Simulation summary

Crystal  Symmetry  System  Functional  Remark  Result
antimony sulfobromide (SbSBr)  P3m1  -  rev-vdW-DF2  -  median of the energy distribution of optical transitions 3.616 eV
cubic strontium titanate  Pm-3m  -  OFR2  -  median of the energy distribution of optical transitions 5.666 eV
boron nitride (BN)  F-43m  shear strain of +3.6% between the [110] and [001] directions  HSE06+BSE  -  median of the energy distribution of optical transitions 11.39 eV
Ca2AuO2I  R-3m  +0.75% biaxial strain in the (10-10) plane  DFT (r2SCAN)  -  median of the energy distribution of optical transitions 6.997 eV; energy relative to the unstrained structure 0.644 meV per atom; average in-plane stress (tensile positive) 0.767 GPa
Au1 C6 F5  Cmcm  -  r2SCAN+D3(BJ)  -  median of the energy distribution of optical transitions 5.469 eV
Hf3S2SeTe3  R3  -  r2SCAN+D3(BJ)  -  median of the energy distribution of optical transitions 2.081 eV
As4 Hg1 Mg4 Zn1  P3m1  uniaxial strain ∥ [0001]: -4.5%  DFT (LDA)  -  median of the energy distribution of optical transitions 2.927 eV; energy relative to the unstrained structure 12.14 meV per atom; stress along the uniaxial loading direction (positive for tension) -4.233 GPa
SrSbAsO6  P-31m  -  hybrid DFT (HSE06)  -  median of the energy distribution of optical transitions 11.73 eV
F5 Na1  I41/amd  at 20 gigapascals  DFT (r2SCAN)  -  median of the energy distribution of optical transitions 1.467 eV
4H-ZnS  P63mc  -  mBJ  -  median of the energy distribution of optical transitions 7.740 eV
Sb2STe2  P2/m  +2% uniaxial strain along [010], other dimensions held  r2SCAN+rVV10  -  median of the energy distribution of optical transitions 1.846 eV; energy relative to the unstrained structure 2.838 meV per atom; stress along the uniaxial loading direction (positive for tension) 1.522 GPa
Bi1 Br1 Po1  P3m1  uniaxial strain ∥ [11-20]: +2%  rev-vdW-DF2  -  median of the energy distribution of optical transitions 2.778 eV
N2 O2 Pt1  R-3m  uniaxial strain ∥ [1-100]: +2.4%  rev-vdW-DF2  -  median of the energy distribution of optical transitions 4.436 eV; energy relative to the unstrained structure 4.145 meV per atom; stress along the uniaxial loading direction (positive for tension) 4.224 GPa
Bi1 Cl6 In1 Rb2  Fm-3m  -  DFT (PBEsol)  -  median of the energy distribution of optical transitions 2.716 eV
Cu1 F1 S1 Sr1  P4/nmm  uniaxial strain ∥ [001]: -3.6%  DFT (r2SCAN)  -  median of the energy distribution of optical transitions 6.815 eV; energy relative to the unstrained structure 5.015 meV per atom; stress along the uniaxial loading direction (positive for tension) -2.442 GPa
B4BiAsSb2  Amm2  +0.8% biaxial strain in the (001) plane  DFT (LDA)  -  median of the energy distribution of optical transitions 4.440 eV
Ac2 Hf1 N2 S2  I4/mmm  -  DFT (PBEsol)  -  median of the energy distribution of optical transitions 5.406 eV
Pb2Cd3SnS6  P3m1  on the lattice of Pb2Cd3SnSe6  DFT (r2SCAN)  doubtful: a control may not isolate what it is meant to, or may not be quite as described  median of the energy distribution of optical transitions 3.767 eV
Hg2 Se1 Te2 Zn1  P3m1  -  TASK  -  median of the energy distribution of optical transitions 3.549 eV
Pb4O2TeSe  Amm2  -  r2SCAN+rVV10  -  median of the energy distribution of optical transitions 3.013 eV
silane (SiH4)  C2/c  at 8 gigapascals  r2SCAN+D3(BJ)  -  median of the energy distribution of optical transitions 8.587 eV
zinc selenide (ZnSe)  I-43m  -  DFT (PBEsol)  -  median of the energy distribution of optical transitions 5.095 eV
magnesium acetylide (MgC2)  P42/mnm  -0.8% (001) biaxial strain  DFT (r2SCAN)  -  median of the energy distribution of optical transitions 7.069 eV; energy relative to the unstrained structure 1.257 meV per atom; average in-plane stress (tensile positive) -1.960 GPa
Ag2HgSnS2Se2  Fmm2  -  hybrid DFT (HSE06)  doubtful  median of the energy distribution of optical transitions 4.546 eV
AuS2Cl  C2221  +0.5% uniaxial strain along [100]  r2SCAN+D3(BJ)  -  median of the energy distribution of optical transitions 2.470 eV; energy relative to the unstrained structure 0.189 meV per atom; stress along the uniaxial loading direction (positive for tension) 0.566 GPa
chalcopyrite silver gallium selenide  -  shear strain of +1.12% between the [001] and [110] directions  DFT (PBEsol)  -  median of the energy distribution of optical transitions 3.760 eV; energy relative to the unstrained structure 0.222 meV per atom; shearing stress 0.261 GPa
tetragonal beta-bismuth oxide  -  -  DFT (r2SCAN)  -  median of the energy distribution of optical transitions 6.026 eV
Mg3 Se5 Te1 Zn3  P3m1  at the lattice parameters of Cd3Zn3Se5Te  DFT (r2SCAN)  -  median of the energy distribution of optical transitions 5.819 eV
Pb5 S7 Sn2  C2/m  at 2 gigapascals  SCAN  -  median of the energy distribution of optical transitions 2.649 eV
cubic inverse perovskite Ca3GeO  -  at 1 gigapascals  DFT (r2SCAN)  -  median of the energy distribution of optical transitions 2.334 eV
boron monoselenide (BSe)  P-3m1  -  rev-vdW-DF2  -  median of the energy distribution of optical transitions 5.779 eV
InAl5As4P2  P3m1  at 2 GPa  DFT (r2SCAN)  -  median of the energy distribution of optical transitions 4.967 eV